DFT results

hexagonal Tb3CuGeSe7 [P6_3, #173] was studied in r2SCAN meta-GGA, where its average Bader volume of Tb equals 17.1 Å³, its average Bader volume of Cu equals 14.4 Å³, its average Bader volume of Ge equals 14.3 Å³ and its average Bader volume of Se equals 28.9 Å³.

Within r2SCAN meta-GGA, orthorhombic MgPtAl2 [Cmcm, #63] is found to have an average Bader volume of Mg of 6.3 Å³, an average Bader volume of Pt of 39.0 Å³ and an average Bader volume of Al of 11.7 Å³.

rhombohedral CaInF3 [R3m, #160] was studied in r2SCAN meta-GGA, where its average Bader volume of Ca equals 12.1 Å³, its average Bader volume of In equals 29.3 Å³ and its average Bader volume of F equals 15.5 Å³.

Within r2SCAN meta-GGA, ZnAl2Se2S2 [Pm] is found to have an average Bader volume of Zn of 14.0 Å³, an average Bader volume of Al of 5.8 Å³, an average Bader volume of Se of 33.8 Å³ and an average Bader volume of S of 34.0 Å³.

MgTiIr2 [Fm-3m] was studied in r2SCAN meta-GGA, where its average Bader volume of Mg equals 4.6 Å³, its average Bader volume of Ti equals 8.6 Å³ and its average Bader volume of Ir equals 22.5 Å³.

Within r2SCAN+rVV10, triclinic Na2Ir(OH)6 [P-1, #2] is found to have an average Bader volume of Na of 7.9 Å³, an average Bader volume of Ir of 12.6 Å³, an average Bader volume of O of 15.1 Å³ and an average Bader volume of H of 2.4 Å³.

Within r2SCAN meta-GGA, Ag3PS4 [Pmn21] is found to have an average Bader volume of Ag of 21.4 Å³, an average Bader volume of P of 10.8 Å³ and an average Bader volume of S of 24.2 Å³.

orthorhombic LaCuSi2 [Cmcm, #63] was studied in r2SCAN meta-GGA, where its average Bader volume of La equals 21.2 Å³, its average Bader volume of Cu equals 14.4 Å³ and its average Bader volume of Si equals 19.5 Å³.

HfGa2Al6 [C2/m] was studied in r2SCAN meta-GGA, where its average Bader volume of Hf equals 16.4 Å³, its average Bader volume of Ga equals 20.1 Å³ and its average Bader volume of Al equals 15.6 Å³.

Within r2SCAN meta-GGA, orthorhombic ScCoSn [Pnma, #62] is found to have an average Bader volume of Sc of 11.9 Å³, an average Bader volume of Co of 17.2 Å³ and an average Bader volume of Sn of 26.4 Å³.

orthorhombic FrK4I5 [Immm, #71] was studied in r2SCAN+rVV10, where its average Bader volume of Fr equals 44.6 Å³, its average Bader volume of K equals 23.9 Å³ and its average Bader volume of I equals 64.2 Å³.

Ag5NiCl12 [C2/m] was studied in r2SCAN+U+rVV10, where its average Bader volume of Ag equals 16.4 Å³, its average Bader volume of Ni equals 10.2 Å³ and its average Bader volume of Cl equals 26.4 Å³.

Within r2SCAN meta-GGA, cubic Ag7Au [Fm-3m, #225] is found to have an average Bader volume of Ag of 16.9 Å³ and an average Bader volume of Au of 19.9 Å³.

Within r2SCAN meta-GGA, K3TmF6 [P21/c] is found to have an average Bader volume of K of 19.9 Å³, an average Bader volume of Tm of 12.1 Å³ and an average Bader volume of F of 18.1 Å³.

Within r2SCAN meta-GGA, Er3FeSi3 [C2/m] is found to have an average Bader volume of Er of 16.6 Å³, an average Bader volume of Fe of 15.5 Å³ and an average Bader volume of Si of 23.3 Å³.

Within r2SCAN+rVV10, orthorhombic NaLuCl4 [Pbcn, #60] is found to have an average Bader volume of Na of 9.3 Å³, an average Bader volume of Lu of 13.3 Å³ and an average Bader volume of Cl of 33.2 Å³.

Within r2SCAN+rVV10, orthorhombic Ba8As2P3 [Cmmm, #65] is found to have an average Bader volume of Ba of 31.5 Å³, an average Bader volume of As of 52.8 Å³ and an average Bader volume of P of 40.6 Å³.

triclinic Mn2P3O10 [P-1, #2] was studied in r2SCAN+U, where its average Bader volume of Mn equals 10.4 Å³, its average Bader volume of P equals 2.8 Å³ and its average Bader volume of O equals 16.2 Å³.

Within r2SCAN meta-GGA, tetragonal La3Pd4Pt2Si6 [P4mm, #99] is found to have an average Bader volume of La of 20.4 Å³, an average Bader volume of Pd of 19.8 Å³, an average Bader volume of Pt of 24.3 Å³ and an average Bader volume of Si of 14.3 Å³.

monoclinic Sr3Sc2ZrAs6 [C2/m, #12] was studied in r2SCAN+rVV10, where its average Bader volume of Sr equals 19.1 Å³, its average Bader volume of Sc equals 11.5 Å³, its average Bader volume of Zr equals 14.7 Å³ and its average Bader volume of As equals 34.1 Å³.

Within r2SCAN+rVV10, rhombohedral CaIn2P2 [R-3m, #166] is found to have an average Bader volume of Ca of 13.7 Å³, an average Bader volume of In of 24.5 Å³ and an average Bader volume of P of 30.0 Å³.

monoclinic K2CaUTe4 [P2/m, #10] was studied in r2SCAN+rVV10, where its average Bader volume of K equals 22.5 Å³, its average Bader volume of Ca equals 14.9 Å³, its average Bader volume of U equals 23.2 Å³ and its average Bader volume of Te equals 51.3 Å³.

triclinic AgZn4Ga2 [P1, #1] was studied in r2SCAN meta-GGA, where its average Bader volume of Ag equals 19.4 Å³, its average Bader volume of Zn equals 15.3 Å³ and its average Bader volume of Ga equals 18.5 Å³.

Within r2SCAN+rVV10, tetragonal lead sulfide [I4/mmm, #139] is found to have an average Bader volume of Pb of 27.2 Å³ and an average Bader volume of S of 29.8 Å³.

cubic Y4SeS3 [Pm-3m, #221] was studied in r2SCAN meta-GGA, where its average Bader volume of Y equals 15.5 Å³, its average Bader volume of Se equals 29.5 Å³ and its average Bader volume of S equals 27.6 Å³.

trigonal Ac6MnGe2S14 [P3, #143] was studied in r2SCAN+rVV10, where its average Bader volume of Mn equals 12.1 Å³, its average Bader volume of Ac equals 23.9 Å³, its average Bader volume of Ge equals 12.2 Å³ and its average Bader volume of S equals 28.8 Å³.

Within r2SCAN+U, MoP3O9 [Cc] is found to have an average Bader volume of Mo of 12.7 Å³, an average Bader volume of P of 2.8 Å³ and an average Bader volume of O of 16.3 Å³.

Within r2SCAN meta-GGA, D024 ZrPd3 is found to have an average Bader volume of Zr of 12.5 Å³ and an average Bader volume of Pd of 17.2 Å³.

Within r2SCAN meta-GGA, hexagonal TiPdGe [P6_3mc, #186] is found to have an average Bader volume of Ti of 10.8 Å³, an average Bader volume of Pd of 19.5 Å³ and an average Bader volume of Ge of 17.4 Å³.

Sc2HfFe9 [R-3m] was studied in r2SCAN meta-GGA, where its average Bader volume of Sc equals 11.0 Å³, its average Bader volume of Hf equals 15.1 Å³ and its average Bader volume of Fe equals 14.7 Å³.

orthorhombic Mg3ZrPt4 [Pmma, #51] was studied in r2SCAN meta-GGA, where its average Bader volume of Mg equals 5.3 Å³, its average Bader volume of Zr equals 12.5 Å³ and its average Bader volume of Pt equals 25.7 Å³.

Within r2SCAN+U, cubic Ca3Ge3Mo2O12 [Ia-3d, #230] is found to have an average Bader volume of Ca of 11.5 Å³, an average Bader volume of Ge of 7.9 Å³, an average Bader volume of Mo of 12.4 Å³ and an average Bader volume of O of 13.7 Å³.